Computed values

G0W0@ωB97X-D3(BJ)//ωB97X-D3(BJ) run on gaseous AsF5, name: arsenic pentafluoride (remark: not checked against measurements) finished: binding energy of occupied level 7 counted down from the HOMO, degenerate levels counted once = 23.8 eV, binding energy of occupied level 8 counted down from the HOMO, degenerate levels counted once = 37.1 eV, binding energy of occupied level 9 counted down from the HOMO, degenerate levels counted once = 38.5 eV, binding energy of occupied level 10 counted down from the HOMO, degenerate levels counted once = 38.9 eV, binding energy of occupied level 11 counted down from the HOMO, degenerate levels counted once = 40.2 eV
G0W0@ωB97X-D3(BJ)//ωB97X-D3(BJ) run on gaseous TeS, name: tellurium monosulfide (remark: not checked against measurements) finished: binding energy of occupied level 7 counted down from the HOMO, degenerate levels counted once = 18.7 eV, binding energy of occupied level 8 counted down from the HOMO, degenerate levels counted once = 22.3 eV, binding energy of occupied level 9 counted down from the HOMO, degenerate levels counted once = 23.0 eV
G0W0@ωB97X-D3(BJ)//ωB97X-D3(BJ) run on gaseous Ru(NH2)2, name: diamidoruthenium (remark: not checked against measurements; a ground state's spin is unsure) finished: binding energy of occupied level 7 counted down from the HOMO, degenerate levels counted once = 9.7 eV, binding energy of occupied level 8 counted down from the HOMO, degenerate levels counted once = 10.1 eV, binding energy of occupied level 9 counted down from the HOMO, degenerate levels counted once = 10.5 eV, binding energy of occupied level 10 counted down from the HOMO, degenerate levels counted once = 12.9 eV, binding energy of occupied level 11 counted down from the HOMO, degenerate levels counted once = 13.7 eV, binding energy of occupied level 12 counted down from the HOMO, degenerate levels counted once = 14.1 eV
G0W0@ωB97X-D3(BJ)//ωB97X-D3(BJ) run on gaseous PO(OMe), name: methoxooxophosphorus finished: binding energy of occupied level 7 counted down from the HOMO, degenerate levels counted once = 16.7 eV, binding energy of occupied level 8 counted down from the HOMO, degenerate levels counted once = 19.1 eV
G0W0@ωB97X-D3(BJ)//ωB97X-D3(BJ) run on gaseous CoCl2(NCMe), name: (acetonitrile)dichlorocobalt (remark: not checked against measurements) finished: binding energy of occupied level 7 counted down from the HOMO, degenerate levels counted once = 11.3 eV, binding energy of occupied level 8 counted down from the HOMO, degenerate levels counted once = 11.4 eV, binding energy of occupied level 9 counted down from the HOMO, degenerate levels counted once = 11.5 eV, binding energy of occupied level 10 counted down from the HOMO, degenerate levels counted once = 11.7 eV, binding energy of occupied level 11 counted down from the HOMO, degenerate levels counted once = 12.6 eV, binding energy of occupied level 12 counted down from the HOMO, degenerate levels counted once = 12.8 eV
G0W0@ωB97X-D3(BJ)//ωB97X-D3(BJ) run on gaseous Mo(NH2)2, name: diamidomolybdenum (remark: not checked against measurements) finished: binding energy of occupied level 7 counted down from the HOMO, degenerate levels counted once = 12.2 eV, binding energy of occupied level 8 counted down from the HOMO, degenerate levels counted once = 13.6 eV, binding energy of occupied level 9 counted down from the HOMO, degenerate levels counted once = 14.0 eV, binding energy of occupied level 10 counted down from the HOMO, degenerate levels counted once = 15.8 eV, binding energy of occupied level 11 counted down from the HOMO, degenerate levels counted once = 25.5 eV
G0W0@ωB97X-D3(BJ)//ωB97X-D3(BJ) run on gaseous Sc(NH2)(OiPr)2, name: amidodiisopropoxoscandium (remark: not checked against measurements) finished: binding energy of occupied level 7 counted down from the HOMO, degenerate levels counted once = 13.8 eV, binding energy of occupied level 8 counted down from the HOMO, degenerate levels counted once = 14.6 eV, binding energy of occupied level 9 counted down from the HOMO, degenerate levels counted once = 15.2 eV, binding energy of occupied level 10 counted down from the HOMO, degenerate levels counted once = 15.3 eV, binding energy of occupied level 11 counted down from the HOMO, degenerate levels counted once = 16.0 eV, binding energy of occupied level 12 counted down from the HOMO, degenerate levels counted once = 19.0 eV
G0W0@ωB97X-D3(BJ)//ωB97X-D3(BJ) run on gaseous MoCl3(NEtMe), name: trichloro(ethylmethylamido)molybdenum (remark: not checked against measurements) finished: binding energy of occupied level 7 counted down from the HOMO, degenerate levels counted once = 11.7 eV, binding energy of occupied level 8 counted down from the HOMO, degenerate levels counted once = 12.2 eV, binding energy of occupied level 9 counted down from the HOMO, degenerate levels counted once = 12.3 eV, binding energy of occupied level 10 counted down from the HOMO, degenerate levels counted once = 12.6 eV, binding energy of occupied level 11 counted down from the HOMO, degenerate levels counted once = 13.0 eV, binding energy of occupied level 12 counted down from the HOMO, degenerate levels counted once = 13.2 eV